Computed values

RPBE + Boltzmann transport gives rock-salt TiN (remark: the same calculation in r2SCAN missed its lab check) a ρ_ph(295 K) of 18.0 uOhm cm and a ρ_ph(373 K) of 24.1 uOhm cm.